First-principles data

At the HISS level, the (10-10) surface of MoPd3 (R-3m) (7.9 Å film) shows a calculated band gap of 0.00 eV.
According to vdW-DF3-opt1, the (110) cubic ZrRuIrAl surface (F-43m) (4.4 Å thin film) has a calculated band gap of 0.00 eV.
At the LAK level, the (100) monoclinic Cs2BaI4 surface (C2/m) (13.4 Å thin film) shows a calculated band gap of 4.15 eV.
At the HSE12 level, the (010) surface of MnFe2Co8Ni (Cmm2) (10.5 Å film) shows a calculated band gap of 0.00 eV.
At the HISS level, the (010) monoclinic Pb4SnSe2Te3 surface (C2/m) (8.9 Å thin film) shows a calculated band gap of 1.52 eV.
At the hybrid DFT (HSE06) level, Pd7Cu4In (P-1) shows a calculated band gap of 0.00 eV.
At the HSEsol+SOC level, hexagonal MgScAu2Si2 (P-6m2) shows a calculated band gap of 0.00 eV.
According to hybrid DFT (HSE06), trigonal TlSbTeO6 (P312) has a calculated band gap of 3.30 eV.